First-principles data

Crystal & Space group & Functional & Result \\
\hline
LaCrGe3 & P63/mmc & r2SCAN+SOC & orbital magnetic moment of lanthanum with spins along c -0.012 μB; orbital magnetic moment of chromium with spins along c -0.005 μB; orbital contribution to the Cr magnetic moment with spins oriented along the a axis -0.009 μB \\
FePtAl & Cmcm & r2SCAN+SOC & Fe orbital moment for magnetization along the b axis 0.056 μB; orbital contribution to the Fe magnetic moment with spins oriented along the a axis 0.056 μB; orbital contribution to the Al magnetic moment with spins oriented along the a axis -0.006 μB \\